Simulation summary

gas-phase reaction CH3C(O)OH + cyclo[OSiH2OSiH2OSiH2] → CH3C(O)OSiH2OSiH2OSiH2OH, second reactant: a molecular model of a siloxane ring of three Si; surface modeled: silica / ωB97M-V//ωB97X-D3(BJ) / Eckart-barrier tunneling enhancement factor at the highest saddle point at 100 °C 1 / Eckart-barrier tunneling enhancement factor at the highest saddle point at 200 °C 1 / Eckart-barrier tunneling enhancement factor at the highest saddle point at 300 °C 1 / Eckart-barrier tunneling enhancement factor at the highest saddle point at 400 °C 1
dissociative electron attachment to gas-phase ReO₂Cl₂ yielding ReO₂Cl⁻ + Cl / CCSD(T)//ωB97X-D3(BJ) (remark: not checked against measurements; some of this molecule's thresholds have a large triples correction) / thermochemical threshold at 0 K 0.69 eV
H-terminated Si₀.₂₅Ge₀.₇₅(001)-(2×1) apart from the reaction site, pseudomorphically strained to Si (−3.0%), reaction SiHCl3(g) → SiHCl2* + Cl* (dissociative adsorption) at the two atoms of one dimer (bare Si and bare Si), 2.36 nm² cell / r2SCAN+rVV10 (remark: one random arrangement of the alloy) / d_Si-Si (new bond, final state) 2.33 angstrom / length of the newly formed Cl-Si bond in the product 2.08 angstrom
N-for-O substitution in amorphous Ga-Zn oxide with 1 Ga to every 2 Zn, at an O site originally bonded to Ga at 1.85 Å, Zn at 1.97 Å, Zn at 2.02 Å, Zn at 2.12 Å, Fermi level at the conduction band minimum, against ½N2 and ½O2 / HISS (remark: a learned potential made the glass; not checked against measurements, and a related check on crystals missed; a single hole may be bound too weakly; one site in one model) / energy of formation for charge state 0 4.91 eV
B1 MgO, Bi-on-Mg substitution / r2SCAN (remark: this charge state isn't settled) / Bader charge on Bi for defect charge state q = -1 0.60 e
Ru in P63/mmc, Cl migration by the interstitial mechanism, in the fastest direction, nearly isotropic / r2SCAN + harmonic transition-state theory (remark: not checked against measurements; the small cell strains the interstitial, raising its energy; the small cell strains the saddle, raising its energy; most of the impurity would be trapped at vacancies, so a measured diffusivity would be lower) / log10 of the diffusion coefficient in m²/s at 100 °C -18.3 / log10 of the diffusion coefficient in m²/s at 400 °C -13.0 / log10 of the diffusion coefficient in m²/s at 800 °C -10.6 / activation energy for diffusion from the Arrhenius slope at 400 °C 0.87 eV / log10 of the diffusion pre-exponential factor D_0 (m²/s) at 400 °C -6.5
water-mediated B–F bond cleavage in aqueous [B(OH)₃–F]⁻, 3 further explicit waters, in pure water, dissociative path / PBE0-D3(BJ)/SMD//B3LYP-D4 (remark: this method missed its lab check; the change with temperature is unreliable) / log10(k_Eyring/s⁻¹) per bond at 80 °C in pure water 6.0 / log10(k_Eyring/s⁻¹) per bond at 160 °C in pure water 5.8
bare TiN(100) surface, reaction [C6H3N3]H* + RuO4 → [C6H3N3]ORuO2(OH)* at a full inhibitor layer of benzotriazole (bound by benzotriazole → C6H4N3* + ½ H2; 5.0 per nm²), less one molecule per cell,, 1.78 nm² cell, gas at 10 Pa / transition-state theory on rev-vdW-DF2//r2SCAN+rVV10 (remark: not checked against measurements; the adsorbed precursor is ionized, so this holds only at about one per cell; with estimated vibrations) / log10(r_net / s⁻¹) per site at 150 °C, competing reactions neglected -4.8 / log10(r_net / s⁻¹) per site at 250 °C, competing reactions neglected -3.8 / log10(r_net / s⁻¹) per site at 350 °C, competing reactions neglected -3.5
the aqueous cleavage of the Zn-O bond of Zn(OH)(H2O)2-OGa(OH)2(H2O) (a cluster model of an oxide of In, Ga, Zn or Sn, such as IGZO or ITO) by HF, 3 further explicit waters, etchant at 1 mol/L, a path on which the metal first binds the new group / B3LYP-D4/C-PCM (remark: this method missed its lab check; the metal has fewer neighbors than in many solids, so may react far more easily than its film; the metal may hold too few waters; ωB97M-V's barriers on metals are below measured ones; forms with a further bridge, which can be much lower, were left out) / free-energy increase ΔG at 25 °C between the two states identified by ωB97M-V as setting the barrier 30.5 kJ mol⁻¹
transfer of one H atom from adsorbed cyclo[CH₂CH₂CH₂CH₂CH₂] to the surface, giving cyclo[CH₂CH₂CH₂CH₂CH]*, on the silicon-terminated (111) facet of CoSi₂ / harmonic transition-state theory on RPBE//rev-vdW-DF2 / log10 of the reverse rate coefficient in s⁻¹ per surface site at 300 °C, for unit coverages of the reacting species 3.1 / log10 γ at 300 °C, γ = reaction probability per gas-surface collision -16.8
the reaction Ir(MeCp)(chd)(g) + 63/2 O3(g) → Ir(s) + 12 CO2(g) + 63/2 O2(g) + 15/2 H2O(g), chd: 1,3-cyclohexadiene / CCSD(T) with measured sublimation enthalpies / heat of reaction at 298 K (ΔH) -117.00 eV
zinc-blende GaAs in F-43m, interstitial Mo, charge 0, atom: Ga with 4 As at 2.41 to 2.50 Å and 1 Mo at 2.56 Å, 2.6 Å from the defect / HSE06 ΔSCF on r2SCAN geometries (remark: such values missed their lab check, which had only other elements; one k-point can split like atoms by about 0.3 eV) / Ga 2p core-level binding energy shift from the defect-free crystal -0.17 eV
bare W(110) slab, reaction HfCp(NMe2)3 → C11H22HfN3* + H* (by C-H scission; HfCp(NMe2)3 = (cyclopentadienyl)tris(dimethylamido)hafnium) at a full inhibitor layer of benzotriazole (bound by benzotriazole → C6H5N3*; 2.0 per nm²), 1.48 nm² cell, gas at 10 Pa / transition-state theory on optB88-vdW//r2SCAN+rVV10 (remark: not checked against measurements; an unconfirmed saddle; with estimated vibrations) / log10 of the surface reaction rate constant relative to the adsorbed state, k in s⁻¹, T = 250 °C -1.6
amorphous In-Zn-O with In:Zn = 5:1, In atom (bonded to 5 O; 2.51 Å from the defect) at interstitial H (charge +1; as a hydroxyl; nearest metals In at 2.4 Å, In at 2.5 Å, In at 2.6 Å, In at 2.8 Å and In at 3.3 Å) / LAK on r2SCAN geometries (remark: such values missed their lab check, which had only other elements; a learned potential made the glass) / nuclear quadrupole interaction constant C_Q(¹¹⁵In) 136 MHz
an isolated pair of neutral Kr and Ba atoms, lowest electronic state found, spin-unrestricted / scalar-relativistic CCSD(T) (remark: unlike r2SCAN's) / number of unpaired electrons (n_α − n_β) at r = 1.3 Å 2 / number of unpaired electrons (n_α − n_β) at r = 1.5 Å 0.00 / number of unpaired electrons (n_α − n_β) at r = 1.6 Å 0.00
otherwise bare anatase TiO₂(101) slab carrying 3.4 adsorbed HCl per nm², removal of one surface atom as H2O(g), 1.16 nm² cell / r2SCAN+rVV10 (remark: not checked against measurements; an upper bound) / removal energy at the easiest site found, with any ligands taken from the surface 1.49 eV